DFT results

Q: What does HSE06+SOC give for electrons in Ag3NSeO3 (space group R3c)?
A: The Seebeck coefficient at 300 K and a carrier concentration of 1e+18 cm⁻³ is -387 μV/K, the Seebeck coefficient at 300 K and a carrier concentration of 1e+19 cm⁻³ is -198 μV/K and the Seebeck coefficient at 300 K and a carrier concentration of 1e+20 cm⁻³ is -60 μV/K.

Q: What does r²SCAN+SOC give for mobile holes (h⁺) in Sr2(CN2)F2 (space group #164) (remark: The holes are so heavy that they may hop rather than move in bands, which the calculation assumes)?
A: The Seebeck coefficient at 300 K and a carrier concentration of 1e+18 cm⁻³ is 861 μV/K, the Seebeck coefficient at 300 K and a carrier concentration of 1e+19 cm⁻³ is 662 μV/K, the Seebeck coefficient at 300 K and a carrier concentration of 1e+20 cm⁻³ is 464 μV/K and the Seebeck coefficient at 300 K and a carrier concentration of 1e+21 cm⁻³ is 267 μV/K.

Q: What does r²SCAN+SOC give for conduction electrons in AgAu3S2 (space group #166)?
A: The Seebeck coefficient at 300 K and a carrier concentration of 1e+18 cm⁻³ is -385 μV/K, the Seebeck coefficient at 300 K and a carrier concentration of 1e+19 cm⁻³ is -211 μV/K, the Seebeck coefficient at 300 K and a carrier concentration of 1e+20 cm⁻³ is -95 μV/K and the Seebeck coefficient at 300 K and a carrier concentration of 1e+21 cm⁻³ is -57 μV/K.

Task: estimate the r²SCAN+SOC result for conduction electrons in ordered GeSe0.2S0.8 (space group #12) (remark: The undoped crystal's own electrons and holes change the coefficient by 10 μV/K or more up to 10¹⁹ per cm³ at 300 K, up to 10¹⁹ at 600 K and up to 10²⁰ at 900 K, and the second set's often at heavier doping and lower temperature too. Those values, of which some even have their sign reversed, hang on the gap, and on giving electrons and holes the same relaxation time. r2SCAN usually makes a gap too narrow. HSE06 gives these bands a gap of 0.14 eV).
Answer: Seebeck coefficient at 300 K and a carrier concentration of 1e+18 cm⁻³ -7 μV/K, Seebeck coefficient at 300 K and a carrier concentration of 1e+19 cm⁻³ -171 μV/K, Seebeck coefficient at 300 K and a carrier concentration of 1e+20 cm⁻³ -97 μV/K and Seebeck coefficient at 300 K and a carrier concentration of 1e+21 cm⁻³ -39 μV/K

Q: What does r²SCAN+SOC give for electrons in LaAsO3 (space group P21/m)?
A: The Seebeck coefficient at 300 K and a carrier concentration of 1e+18 cm⁻³ is -577 μV/K, the Seebeck coefficient at 300 K and a carrier concentration of 1e+19 cm⁻³ is -380 μV/K, the Seebeck coefficient at 300 K and a carrier concentration of 1e+20 cm⁻³ is -194 μV/K and the Seebeck coefficient at 300 K and a carrier concentration of 1e+21 cm⁻³ is -67 μV/K.

Q: What does HSE06+SOC give for conduction electrons in Ba2V2O7 (barium pyrovanadate) (space group #2) (remark: The electrons are so heavy that they may hop rather than move in bands, which the calculation assumes)?
A: The Seebeck coefficient at 300 K and a carrier concentration of 1e+18 cm⁻³ is -743 μV/K, the Seebeck coefficient at 300 K and a carrier concentration of 1e+19 cm⁻³ is -544 μV/K, the Seebeck coefficient at 300 K and a carrier concentration of 1e+20 cm⁻³ is -345 μV/K and the Seebeck coefficient at 300 K and a carrier concentration of 1e+21 cm⁻³ is -141 μV/K.

Task: estimate the r²SCAN+SOC result for mobile holes (h⁺) in Zn3In2Te6 (space group #146) (remark: The undoped crystal's own electrons and holes change the coefficient by 10 μV/K or more up to 10¹⁸ per cm³ at 900 K, and the second set's often at heavier doping and lower temperature too. Those values hang on the gap, and on giving electrons and holes the same relaxation time. r2SCAN usually makes a gap too narrow. HSE06 gives these bands a gap of 1.25 eV).
Answer: Seebeck coefficient at 300 K and a carrier concentration of 1e+18 cm⁻³ 482 μV/K, Seebeck coefficient at 300 K and a carrier concentration of 1e+19 cm⁻³ 288 μV/K, Seebeck coefficient at 300 K and a carrier concentration of 1e+20 cm⁻³ 117 μV/K and Seebeck coefficient at 300 K and a carrier concentration of 1e+21 cm⁻³ 29 μV/K

Q: What does r²SCAN+SOC give for holes in CaAu2GeSe4 (space group I222) (remark: The undoped crystal's own electrons and holes change the coefficient by 10 μV/K or more up to 10¹⁸ per cm³ at 900 K, and the second set's often at heavier doping and lower temperature too. Those values hang on the gap, and on giving electrons and holes the same relaxation time. r2SCAN usually makes a gap too narrow. HSE06 gives these bands a gap of 1.52 eV)?
A: The Seebeck coefficient at 300 K and a carrier concentration of 1e+18 cm⁻³ is 456 μV/K, the Seebeck coefficient at 300 K and a carrier concentration of 1e+19 cm⁻³ is 261 μV/K, the Seebeck coefficient at 300 K and a carrier concentration of 1e+20 cm⁻³ is 94 μV/K and the Seebeck coefficient at 300 K and a carrier concentration of 1e+21 cm⁻³ is 20 μV/K.

Task: estimate the r²SCAN+SOC result for mobile holes (h⁺) in delafossite SmCuO2.
Answer: Seebeck coefficient at 300 K and a carrier concentration of 1e+18 cm⁻³ 736 μV/K, Seebeck coefficient at 300 K and a carrier concentration of 1e+19 cm⁻³ 539 μV/K, Seebeck coefficient at 300 K and a carrier concentration of 1e+20 cm⁻³ 352 μV/K and Seebeck coefficient at 300 K and a carrier concentration of 1e+21 cm⁻³ 199 μV/K

Q: What does HSE06+SOC give for mobile holes (h⁺) in tetragonal sodium borohydride (space group #137)?
A: The Seebeck coefficient at 300 K and a carrier concentration of 1e+18 cm⁻³ is 665 μV/K, the Seebeck coefficient at 300 K and a carrier concentration of 1e+19 cm⁻³ is 467 μV/K, the Seebeck coefficient at 300 K and a carrier concentration of 1e+20 cm⁻³ is 274 μV/K and the Seebeck coefficient at 300 K and a carrier concentration of 1e+21 cm⁻³ is 117 μV/K.

Task: estimate the HSE06+SOC result for mobile holes (h⁺) in ordered Hg0.2Cd0.8Se (space group #160).
Answer: Seebeck coefficient at 300 K and a carrier concentration of 1e+18 cm⁻³ 429 μV/K, Seebeck coefficient at 300 K and a carrier concentration of 1e+19 cm⁻³ 237 μV/K, Seebeck coefficient at 300 K and a carrier concentration of 1e+20 cm⁻³ 93 μV/K and Seebeck coefficient at 300 K and a carrier concentration of 1e+21 cm⁻³ 37 μV/K

Task: estimate the r²SCAN+SOC result for conduction electrons in Sr4PtO6 (space group #167).
Answer: Seebeck coefficient at 300 K and a carrier concentration of 1e+18 cm⁻³ -759 μV/K, Seebeck coefficient at 300 K and a carrier concentration of 1e+19 cm⁻³ -561 μV/K, Seebeck coefficient at 300 K and a carrier concentration of 1e+20 cm⁻³ -363 μV/K and Seebeck coefficient at 300 K and a carrier concentration of 1e+21 cm⁻³ -169 μV/K